Calculated properties

optB88-vdW//rev-vdW-DF2 gives the reaction HCOOH* → HCOO* + H* on Mo(110) precovered with 6.2 O per nm² (1.12 nm² cell) (remark: the same calculation in rev-vdW-DF2 missed its lab check on clean surfaces' barriers; the barrier may be too high, as the path starts above the reactants' lowest state) an E_a,rev (from separately adsorbed products) of 1.64 eV and a ΔE_TS relative to the clean surface (gas-phase reference for both) of 0.35 eV. RPBE//rev-vdW-DF2 predicts that the reaction chd* → cyclo[CH2CHCHCHCHCH]* + H* on Ru(0001) precovered with 9.8 O per nm² (1.02 nm² cell, chd: 1,3-cyclohexadiene) (remark: an adsorbed state may be short-lived) has an E_a,rev (from separately adsorbed products) of 0.57 eV.